## W3IrO8 (Immm, no. 71)
DFT (PBEsol) results
remark: doubtful: the cell and its end members may not have kept one structure
mixing energy relative to IrO2 and WO2 in the P42/mnm structure: 22.18 meV/atom

## IrWO4 (I41md)
r2SCAN meta-GGA results
remark: doubtful: the cell and its end members may not have kept one structure
mixing energy relative to IrO2 and WO2 in the P42/mnm structure: -40.58 meV/atom